First-principles data

Calculations on Ni1 Ti2 (Fd3̄m) with r2SCAN yield a volume-normalised absorption cross-section of a small spherical particle in water over 400–700 nm of 9.3 μm²/μm³ and a volume-normalised absorption cross-section of a small spherical particle in water over 700–1350 nm of 4.2 μm²/μm³.

With r2SCAN, we obtain for Au1 Ni1 Zn1 (Cm) a distance between the nearest nickel and zinc atoms of 2.48 Å, a distance between the nearest nickel and gold atoms of 2.59 Å and a distance between the nearest gold and zinc atoms of 2.62 Å.

Calculations on Ta7Ru6B8 (P6/m) with r2SCAN yield a density of electronic states at εF of 0.43 per eV per atom.

With r2SCAN, we obtain for Ac3 In1 O6 (Cmc2₁) an indium electric field gradient (Vzz) of -8.44 ×10²¹ V/m², a quadrupole asymmetry parameter for indium of 0.53, an unsigned quadrupole coupling constant (QCC) of In of 157 MHz and a highest ν_NQR(In) of 25.6 MHz.

Calculations on Au1 B1 Pd3 Y1 (P6/mmm) with r2SCAN yield a total DOS at the Fermi energy calculated with SOC of 0.37 per eV per atom.

Calculations on Ba3 O9 Ta2 Yb1 (P3̄m1) with r2SCAN yield a solar absorptance at zero transmittance of 87 %, a fraction of daylight transmitted by a 10-nm-thick film of 91 %, a width of the photon-energy range with hyperbolic dispersion of 0.00 eV and an interband ε2 averaged over 800–2500 nm of 3.4.

Calculations on Pb1 Pd2 Pr2 (P4/mbm) with r2SCAN yield a CIE L* of 74, an a* of 3, a CIELAB b* of -7 and a CIELAB chroma C* of 7.

Calculations on Ge3 Pb1 Se4 (Pm) with r²SCAN+rVV10 yield a convex hull distance ΔE_hull of 45 meV per atom, a cohesion energy of 3.57 eV/atom, a density ρ of 6.21 g/cm^3 and a DFT+SOC formation energy of -0.281 eV/atom.